Within HSE06 on r2SCAN geometries, an In atom (bonded to 6 O; 3.80 Å from the defect) at an O vacancy (charge +2; the missing O was bonded to 2 In and 1 Zn; nearest metals In at 2.4 Å, Zn at 2.5 Å, In at 2.6 Å, In at 3.3 Å and In at 3.6 Å) in amorphous oxide with a metal composition of In:Ga:Zn = 10:1:1 (remark: such values missed their lab check, which had only other elements; a learned potential made the glass; the structure isn't a minimum in HSE06; includes a lasting rearrangement of the glass) is found to have a quadrupole coupling C_Q of ¹¹⁵In of 135 MHz.
Within HSE06 on r2SCAN geometries, an In atom (bonded to 5 O at 2.12 to 2.18 Å) (the lower in coupling of 2 such) in amorphous In2O3 (defect-free, quenched sample 7) (remark: such values missed their lab check, which had only other elements; a learned potential made the glass) is found to have a quadrupole coupling C_Q of ¹¹⁵In of 259 MHz.
Within LAK on r2SCAN geometries, an In atom (bonded to 5 O; 3.62 Å from the defect) at interstitial H (charge +1; as a hydroxyl; nearest metals Ga at 2.4 Å, In at 2.6 Å, In at 2.7 Å, In at 2.8 Å and In at 3.1 Å) in a-InGaO (In:Ga = 3:1) (remark: such values missed their lab check, which had only other elements; a learned potential made the glass) is found to have a quadrupole coupling C_Q of ¹¹⁵In of 299 MHz.
Within LAK on r2SCAN geometries, an In atom (bonded to 5 O; 3.42 Å from the defect) at an O vacancy (charge +2; the missing O was bonded to 3 In and 1 Zn; nearest metals In at 2.2 Å, In at 2.3 Å, Zn at 2.7 Å, In at 2.7 Å and In at 3.4 Å) in a-InZnO (In:Zn = 5:1) (remark: such values missed their lab check, which had only other elements; a learned potential made the glass) is found to have a quadrupole coupling C_Q of ¹¹⁵In of 309 MHz.
An In atom (bonded to 5 O; 3.62 Å from the defect) at an O vacancy (charge +2; the missing O was bonded to 2 In and 2 Ga; nearest metals Ga at 2.3 Å, Ga at 2.3 Å, In at 2.4 Å, In at 2.4 Å and In at 3.6 Å) in a-InGaO (In:Ga = 2:1) was studied in HSE06 on r2SCAN geometries (remark: such values missed their lab check, which had only other elements; a learned potential made the glass), where its quadrupole coupling C_Q of ¹¹⁵In equals 140 MHz.
An In atom (with a share of the trapped electrons; neighbours O at 2.12, 2.22 and 2.26 Å; nearest metal Zn at 3.05 Å; 1.47 Å from the defect) at an O vacancy with one H 2.8 Å away (charge -1; as H on metal; the missing O was bonded to 2 In, 1 Ga and 1 Zn; the metals nearest to the vacant site are In at 1.5 Å, In at 2.1 Å, Zn at 2.2 Å, Ga at 2.2 Å and Ga at 3.4 Å) in amorphous oxide with a metal composition of In:Ga:Zn = 3:1:2 was studied in DFT (r2SCAN) (remark: such values missed their lab check, which had only other elements; a learned potential made the glass; metals trap two of the electrons, and in HSE06 such forms are almost never as stable as charge +1), where its quadrupole coupling C_Q of ¹¹⁵In equals -295 MHz and its field-gradient asymmetry η equals 0.50.
Within HSE06 on r2SCAN geometries, an In atom (bonded to 6 O; 3.69 Å from the defect) at interstitial H (charge +1; as a hydroxyl; nearest metals Zn at 2.4 Å, In at 2.5 Å, Zn at 2.7 Å, In at 2.7 Å and Ga at 3.0 Å) in amorphous oxide with a metal composition of In:Ga:Zn = 2:1:3 (remark: such values missed their lab check, which had only other elements; a learned potential made the glass; includes a lasting rearrangement of the glass) is found to have a quadrupole coupling C_Q of ¹¹⁵In of 222 MHz.
Within LAK on r2SCAN geometries, an In atom (with a share of the trapped electrons; neighbours O at 2.14, 2.16, 2.21 and 2.26 Å; nearest metal In at 3.22 Å; 2.03 Å from the defect) at an O vacancy with one H 4.4 Å away (charge -1; as H on metal; the missing O was bonded to 2 In and 2 Zn; the metals nearest to the vacant site are In at 1.8 Å, In at 2.0 Å, Zn at 2.2 Å, Zn at 3.2 Å and In at 3.5 Å) in a-InZnO (In:Zn = 2:1) (remark: such values missed their lab check, which had only other elements; a learned potential made the glass; the structure isn't a minimum in HSE06; it may ionize in a larger cell; metals trap two of the electrons, and in HSE06 such forms are almost never as stable as charge +1) is found to have a quadrupole coupling C_Q of ¹¹⁵In of 203 MHz and a field-gradient asymmetry η of 0.68.
An In atom (bonded to 5 O at 2.05 to 2.31 Å) in a-InGaO (In:Ga = 1:2) (non-defective cell, melt-quench realization 8) was studied in HSE06 on r2SCAN geometries (remark: such values missed their lab check, which had only other elements; a learned potential made the glass; the sign means little, as η is near 1), where its quadrupole coupling C_Q of ¹¹⁵In equals 124 MHz.
An In atom (bonded to 5 O; to 6 O without the defect; 3.99 Å from the defect) at an O vacancy holding one H (charge -1; as H on metal; the missing O was bonded to 1 In and 2 Ga; nearest metals Ga at 1.7 Å, In at 2.0 Å, Ga at 3.0 Å, Ga at 3.5 Å and Ga at 3.5 Å) in a-InGaO (In:Ga = 1:1) was studied in DFT (r2SCAN) (remark: such values missed their lab check, which had only other elements; a learned potential made the glass; it may ionize in a larger cell; metals trap two of the electrons, and in HSE06 such forms are almost never as stable as charge +1; includes a lasting rearrangement of the glass), where its quadrupole coupling C_Q of ¹¹⁵In equals 291 MHz and its field-gradient asymmetry η equals 0.22.
An In atom (bonded to 6 O at 2.04 to 2.38 Å) in amorphous oxide with a metal composition of In:Ga:Zn = 4:1:1 (non-defective cell, melt-quench realization 6) was studied in DFT (r2SCAN) (remark: such values missed their lab check, which had only other elements; a learned potential made the glass), where its quadrupole coupling C_Q of ¹¹⁵In equals -353 MHz and its field-gradient asymmetry η equals 0.16.
An In atom (bonded to 5 O; 3.80 Å from the defect) at interstitial H (charge -1; as H on metal; nearest metals Zn at 1.6 Å, Zn at 2.4 Å, Zn at 2.4 Å, Zn at 2.7 Å and Zn at 3.2 Å) in a-InZnO (In:Zn = 1:3) was studied in LAK on r2SCAN geometries (remark: such values missed their lab check, which had only other elements; a learned potential made the glass; usually not the lowest form at this charge; includes a lasting rearrangement of the glass; the sign means little, as η is near 1), where its quadrupole coupling C_Q of ¹¹⁵In equals 331 MHz.
Within LAK on r2SCAN geometries, an In atom (with a share of the trapped electrons; neighbours O at 2.19, 2.20 and 2.21 Å; nearest metal Zn at 2.75 Å; 4.07 Å from the defect) at interstitial H (charge -1; as a hydroxyl; nearest metals Zn at 2.6 Å, In at 2.6 Å, Ga at 2.6 Å, Zn at 2.6 Å and Ga at 2.7 Å) in amorphous oxide with a metal composition of In:Ga:Zn = 5:1:3 (remark: such values missed their lab check, which had only other elements; a learned potential made the glass; it may ionize in a larger cell; metals trap two of the electrons, and in HSE06 such forms are almost never as stable as charge +1; includes a lasting rearrangement of the glass) is found to have a quadrupole coupling C_Q of ¹¹⁵In of -377 MHz and a field-gradient asymmetry η of 0.37.
Within LAK on r2SCAN geometries, an In atom (bonded to 6 O; 3.62 Å from the defect) at interstitial H (charge -1; as a hydroxyl; nearest metals Zn at 2.5 Å, Zn at 2.6 Å, Zn at 2.6 Å, Zn at 2.6 Å and In at 2.7 Å) in amorphous In-Ga-Zn oxide (In:Ga:Zn = 1:1:2) (remark: such values missed their lab check, which had only other elements; a learned potential made the glass; it may ionize in a larger cell; metals trap two of the electrons, and in HSE06 such forms are almost never as stable as charge +1; includes a lasting rearrangement of the glass) is found to have a quadrupole coupling C_Q of ¹¹⁵In of 126 MHz.
An In atom (bonded to 6 O; 3.92 Å from the defect) at interstitial H (charge +1; as a hydroxyl; nearest metals Ga at 2.4 Å, Ga at 2.6 Å, In at 2.7 Å, Ga at 2.8 Å and Ga at 3.0 Å) in amorphous oxide with a metal composition of In:Ga:Zn = 2:3:1 was studied in HSE06 on r2SCAN geometries (remark: such values missed their lab check, which had only other elements; a learned potential made the glass), where its quadrupole coupling C_Q of ¹¹⁵In equals -199 MHz.
An In atom (bonded to 6 O; 3.54 Å from the defect) at an O vacancy (charge +2; the missing O was bonded to 2 In and 1 Ga; nearest metals Ga at 2.1 Å, In at 2.4 Å, In at 2.4 Å, In at 3.5 Å and Ga at 3.7 Å) in amorphous In-Ga-Zn oxide (In:Ga:Zn = 3:2:1) was studied in HSE06 on r2SCAN geometries (remark: such values missed their lab check, which had only other elements; a learned potential made the glass), where its quadrupole coupling C_Q of ¹¹⁵In equals -236 MHz.